Calculated properties

rhombohedral MnGe(BO₃)₂ [R-3, No. 148]
functional: r²SCAN+U
rms displacement along one axis at 0 K (Mn): 0.043 Å
rms displacement along one axis at 0 K (Ge): 0.033 Å
rms displacement along one axis at 0 K (B): 0.050 Å
rms displacement along one axis at 0 K (O): 0.051 Å

Ca5Ge2P6 [Pbam]
functional: r2SCAN meta-GGA
rms displacement along one axis at 0 K (Ca): 0.053 Å
rms displacement along one axis at 0 K (Ge): 0.041 Å
rms displacement along one axis at 0 K (P): 0.052 Å

orthorhombic BaBi₂O₆ [Fddd, No. 70]
functional: r2SCAN meta-GGA
rms displacement along one axis at 0 K (Ba): 0.041 Å
rms displacement along one axis at 0 K (Bi): 0.030 Å
rms displacement along one axis at 0 K (O): 0.062 Å

triclinic YPSe₃S [P-1, No. 2]
functional: r²SCAN+rVV10
rms displacement along one axis at 0 K (Y): 0.044 Å
rms displacement along one axis at 0 K (P): 0.048 Å
rms displacement along one axis at 0 K (Se): 0.047 Å
rms displacement along one axis at 0 K (S): 0.054 Å

cubic ZrW₂O₈ [P2₁3, No. 198]
functional: r2SCAN meta-GGA
rms displacement along one axis at 0 K (Zr): 0.035 Å
rms displacement along one axis at 0 K (W): 0.032 Å
rms displacement along one axis at 0 K (O): 0.069 Å

CaC2-type BaO₂
functional: r2SCAN meta-GGA
rms displacement along one axis at 0 K (Ba): 0.037 Å
rms displacement along one axis at 0 K (O): 0.069 Å

cubic RaF₂ [Fm-3m, No. 225]
functional: r2SCAN meta-GGA
rms displacement along one axis at 0 K (Ra): 0.033 Å
rms displacement along one axis at 0 K (F): 0.069 Å

BaSrAuBi [F-43m]
functional: r²SCAN+rVV10
rms displacement along one axis at 0 K (Ba): 0.042 Å
rms displacement along one axis at 0 K (Sr): 0.049 Å
rms displacement along one axis at 0 K (Au): 0.052 Å
rms displacement along one axis at 0 K (Bi): 0.038 Å

211 MAX phase Nb₂AlC
functional: r2SCAN meta-GGA
rms displacement along one axis at 0 K (Nb): 0.031 Å
rms displacement along one axis at 0 K (Al): 0.053 Å
rms displacement along one axis at 0 K (C): 0.050 Å

orthorhombic Cs₂Ag₂ZrTe₄ [C222, No. 21]
functional: r²SCAN+rVV10
rms displacement along one axis at 0 K (Cs): 0.051 Å
rms displacement along one axis at 0 K (Ag): 0.050 Å
rms displacement along one axis at 0 K (Zr): 0.039 Å
rms displacement along one axis at 0 K (Te): 0.043 Å

hexagonal Ti₅Ge₃O [P6₃/mcm, No. 193]
functional: r2SCAN meta-GGA
rms displacement along one axis at 0 K (Ti): 0.040 Å
rms displacement along one axis at 0 K (Ge): 0.037 Å
rms displacement along one axis at 0 K (O): 0.056 Å

rhombohedral Ni₂FeSbO₆ [R3, No. 146]
functional: r²SCAN+U
rms displacement along one axis at 0 K (Ni): 0.038 Å
rms displacement along one axis at 0 K (Fe): 0.038 Å
rms displacement along one axis at 0 K (Sb): 0.028 Å
rms displacement along one axis at 0 K (O): 0.052 Å

tetragonal MgZn₂WN₄ [I-42m, No. 121]
functional: r2SCAN meta-GGA
rms displacement along one axis at 0 K (Mg): 0.051 Å
rms displacement along one axis at 0 K (Zn): 0.042 Å
rms displacement along one axis at 0 K (W): 0.026 Å
rms displacement along one axis at 0 K (N): 0.052 Å

rhombohedral Tl₂Nb₆VCl₁₈ [R-3, No. 148]
functional: r²SCAN+U
rms displacement along one axis at 0 K (Tl): 0.055 Å
rms displacement along one axis at 0 K (Nb): 0.035 Å
rms displacement along one axis at 0 K (V): 0.047 Å
rms displacement along one axis at 0 K (Cl): 0.055 Å

rhombohedral MgV(CO₃)₂ [R-3, No. 148]
functional: r²SCAN+U
rms displacement along one axis at 0 K (Mg): 0.050 Å
rms displacement along one axis at 0 K (V): 0.039 Å
rms displacement along one axis at 0 K (C): 0.048 Å
rms displacement along one axis at 0 K (O): 0.055 Å

hP12-WB₂
functional: r2SCAN meta-GGA
rms displacement along one axis at 0 K (W): 0.024 Å
rms displacement along one axis at 0 K (B): 0.051 Å

Ga3O3(AsO4) [R3m]
functional: r2SCAN meta-GGA
rms displacement along one axis at 0 K (Ga): 0.037 Å
rms displacement along one axis at 0 K (As): 0.034 Å
rms displacement along one axis at 0 K (O): 0.059 Å

NaAcS2 [I41/amd]
functional: r²SCAN+rVV10
rms displacement along one axis at 0 K (Na): 0.079 Å
rms displacement along one axis at 0 K (Ac): 0.033 Å
rms displacement along one axis at 0 K (S): 0.057 Å

orthorhombic C₁₃H₁₄Cl₂CoN₂ [Imm2, No. 44]
functional: r²SCAN+rVV10
rms displacement along one axis at 0 K (N): 0.069 Å
rms displacement along one axis at 0 K (H): 0.140 Å
rms displacement along one axis at 0 K (Co): 0.055 Å
rms displacement along one axis at 0 K (C): 0.068 Å
rms displacement along one axis at 0 K (Cl): 0.068 Å

hexagonal Zn₄InGaO₇ [P6₃/mmc, No. 194]
functional: r2SCAN meta-GGA
rms displacement along one axis at 0 K (Zn): 0.042 Å
rms displacement along one axis at 0 K (In): 0.033 Å
rms displacement along one axis at 0 K (Ga): 0.036 Å
rms displacement along one axis at 0 K (O): 0.053 Å

Cu2Ru3O8 [C2/m]
functional: r2SCAN meta-GGA
rms displacement along one axis at 0 K (Cu): 0.041 Å
rms displacement along one axis at 0 K (Ru): 0.031 Å
rms displacement along one axis at 0 K (O): 0.052 Å

brownmillerite Ca₂FeGaO₅
functional: r²SCAN+U
rms displacement along one axis at 0 K (Ca): 0.049 Å
rms displacement along one axis at 0 K (Fe): 0.040 Å
rms displacement along one axis at 0 K (Ga): 0.037 Å
rms displacement along one axis at 0 K (O): 0.058 Å

Sr2GdBiO6 [P21/c]
functional: r2SCAN meta-GGA
rms displacement along one axis at 0 K (Sr): 0.042 Å
rms displacement along one axis at 0 K (Gd): 0.030 Å
rms displacement along one axis at 0 K (Bi): 0.026 Å
rms displacement along one axis at 0 K (O): 0.061 Å

HgInPSe [R3m]
functional: r²SCAN+rVV10
rms displacement along one axis at 0 K (Hg): 0.048 Å
rms displacement along one axis at 0 K (In): 0.042 Å
rms displacement along one axis at 0 K (P): 0.050 Å
rms displacement along one axis at 0 K (Se): 0.046 Å